Computed values

With PET-OMat-S (machine-learned potential), we obtain for NbRuN (space group P4/nmm) an incompressibility of 274 GPa.
With BEEF-vdW, we obtain for the (010) surface of Pd6Cu5Ge (space group Cmmm) (18.9 Å film) (remark: doubtful: it includes the strain energy of another functional's geometry) an E_surf of 1.36 J/m^2.
Calculations on a neutral Rh vacancy defect in Ba3O7Rh2 (space group #139) (24-atom simulation cell) with DFT (r2SCAN) yield a near-Fermi-level density of states (DOS, window half-width ≈ 0.4 eV) of 0.364 states/eV per atom, a spin polarization ratio near the Fermi energy of -33.14 %, a total spin moment per cell of 5.542 μ_B and a highest spin moment of any atom of 1.249 μ_B.
With HISS, we obtain for Al6AsN5 (space group #146) a theoretical largest spacing between adjacent energy levels near the Fermi level of 3.970 eV and a theoretical occupied-unoccupied gap of 3.970 eV.
With hybrid DFT (HSE06), we obtain for vanadium on the Te site in Li2O6SiTe (space group #146) (1 out of 7) an a of 4.868 Å, a cell parameter along the c axis of 14.30 Å, a mean distance between the dopant and its 6 nearest neighbours of 1.870 Å and a volume change per atom of -1.030 %.
With PET-MAD-S 1.6 (machine-learned potential), we obtain for the (11-20) facet of BeK4P2 (space group #166) (t_film = 13.8 Å) an E_surf of 0.37 J/m^2.
With PET-OMat-S (machine-learned potential), we obtain for a neutral In-on-As antisite defect (site 7 of 7) in AlAs7In7P (space group #25) (pure-element reservoirs, 32-atom supercell) a formation enthalpy of 1.83 eV.
Calculations on P substituting for S in La2SeS (space group P4/mmm) (1 in 8) with DFT (r2SCAN) yield a near-Fermi-level density of states (DOS, window half-width ≈ 0.4 eV) of 0.565 states/eV per atom.